Calculated properties

We ran LAK on r2SCAN geometries on a Ga atom (bonded to 4 O at 1.86 to 1.94 Å) in low-density amorphous InGaZnO4 (5.24 g/cm³) (defect-free, quenched sample 2) (remark: such values missed their lab check; a learned potential made the glass) and found that its nuclear quadrupole coupling constant C_Q of ⁷¹Ga is 20.2 MHz.